Simulation summary

crystal  system  theory  result
aqueous [Al(C6H6NO6)(H2O)2]  octahedral, singlet, ligand bound by 1 amine N and 3 carboxyl O; ligand, in any protonation state: nitrilotriacetate  ωB97M-V/SMD//B3LYP-D4 with no outer waters  minimum Wiberg bond order between Al and a carboxyl O of the ligand 0.42; Al–O(ligand carboxyl) Wiberg bond order (max.) 0.43; ligand amine N–Al Wiberg bond order 0.29; smallest Al–O(water) Wiberg bond index (WBI) 0.34; Al–H₂O Wiberg bond order (highest value) 0.37
aqueous [Al(C3H2O4)(H2O)4]⁺  octahedral, singlet, ligand bound by 2 carboxyl O; ligand, in any protonation state: malonate  ωB97M-V/SMD//B3LYP-D4 with no outer waters  minimum Wiberg bond order between Al and a carboxyl O of the ligand 0.45; Al–O(ligand carboxyl) Wiberg bond order (max.) 0.46; smallest Al–O(water) Wiberg bond index (WBI) 0.34; Al–H₂O Wiberg bond order (highest value) 0.35